Simulation summary

Tricarbonyl(trimethylenemethane)ruthenium adsorbed on a full inhibitor layer of thiophene (bound by thiophene → C4H3S* + ½ H2; 4.7 per nm²), less one molecule per cell, on bare (111) face of copper (surface cell area 1.48 nm²) was studied in r2SCAN+rVV10 (remark: the inhibitors move aside, over an unknown barrier), where its minimum H(molecule)–C(inhibitor) distance equals 2.44 angstrom, its vertical position of the precursor's Ru atom relative to the topmost non-hydrogen atom of the unperturbed layer, positive above equals 1.9 angstrom and its net molecular charge in the adsorbed state (Bader partitioning) equals -0.04 e.